DFT results

HfWZn4 (F-43m), neutral W vacancy, 24-atom cell | WC (remark: doubtful: the average over energy may be far from the value at the Fermi level itself, and can even change the other way) | electronic density of states near the Fermi level (within about 0.4 eV) 0.566 states/eV per atom
Ru2IrCo (#187) | HSE06 (remark: doubtful: the cells may be in different spin or electronic states, so their differences needn't come from the stated change) | electronic density of states near the Fermi level (within about 0.4 eV) 0.671 states/eV per atom | DOS spin polarization near EF -4.41 % | largest on-site spin moment 2.187 μ_B
La2FeZnO6 (#148) | SOGGA11 | electronic density of states near the Fermi level (within about 0.4 eV) 0.403 states/eV per atom | DOS spin polarization near EF -94.58 % | largest on-site spin moment 1.730 μ_B
La3InO3 (#12) | PBEsol (remark: doubtful: it relaxed to a cell whose proportions differ from the given one's by over 8%) | electronic density of states near the Fermi level (within about 0.4 eV) 0.319 states/eV per atom